DFT results

ordered GeTe<sub>0.5</sub>Se<sub>0.5</sub> (Pm, no. 6) by HSE06 + spin-orbit coupling => undoped Seebeck coefficient with scattering by density of states (300 K) 200 μV/K, undoped Seebeck coefficient with scattering by density of states (600 K) 118 μV/K, undoped Seebeck coefficient with scattering by density of states (900 K) 72 μV/K
AgPd(SO<sub>4</sub>)<sub>2</sub> (C2/m, no. 12) by r2SCAN and PBEsol+U => static permittivity 15.3
Sr2CaF6 (Immm), at 600 K by r2SCAN => lattice thermal conductivity within one 100 nm grain (a) 2.4 W/(m K), lattice thermal conductivity within one 100 nm grain (b) 2.1 W/(m K), lattice thermal conductivity within one 100 nm grain (c) 2.2 W/(m K)
Hf<sub>2</sub>Pd (I4/mmm, no. 139) by r2SCAN => resistivity rise at 300 K 0.35 % per K, resistivity at 77 K 3.4 μΩ cm, resistivity of 8nm wire along best of three axes at 300 K 31 μΩ cm, current weighted mean free path at 300 K 8.0 nm, Drude lifetime at 300 K 13 fs, electronic thermal conductivity by Wiedemann Franz at 300 K 43 W/(m K)